DFT results

Within PET-MAD-S 1.6 (machine-learned potential), AlN (aluminium nitride) (space group P6$_3$/mmc, #194) (-0.75% uniaxial strain along [11-20]) is found to have an energy relative to the unstrained cell of 0.777 meV/atom and a uniaxial stress, positive in tension of -4.083 GPa.

Ti$_8$CN$_7$ (space group Cmmm, #65) (+3% biaxial strain in the (001) plane, other dimensions held) was studied in PET-OMat-S (machine-learned potential), where its energy relative to the unstrained cell equals 32.29 meV/atom and its mean in-plane stress, positive in tension equals 16.30 GPa.

Ba$_2$SrTi$_3$O$_9$ (space group Amm2, #38) (+1.6% biaxial strain in the (001) plane) was studied in rigid-ion Morse (force field) (remark: doubtful), where its energy relative to the unstrained cell equals 6.749 meV/atom and its mean in-plane stress, positive in tension equals 5.237 GPa.

In4P3As (space group Cm) (+1% biaxial strain in the (001) plane) was studied in MACE-MPA-0 (machine-learned potential), where its energy relative to the unstrained cell equals 1.626 meV/atom and its mean in-plane stress, positive in tension equals 0.946 GPa.